Computed values

crystal  symmetry  method  Debye characteristic temperature from elastic data [K]
orthorhombic ZnHg₃Te₄  Pmn2₁  Stillinger-Weber (force field)  150.8
hexagonal Sc₃RuGa₂Zn₃  P6̄2m  GGA-PBEsol  307.4
monoclinic K₂Rh₂Se₃S  Cm  HSE06 hybrid DFT  305.0
orthorhombic dicalcium germanate  Fddd  GGA-PBEsol  471.8